We ran r²SCAN+D4 on AuSe [C2/m, #12] and found that its shear modulus G is 11 GPa and its elastic modulus is 30 GPa.
We ran r²SCAN+U on Mg$_3$V$_2$O$_7$(OH)$_2$ [P-3m1, #164] and found that its ΔE$_f$ is -2.4 eV atom⁻¹.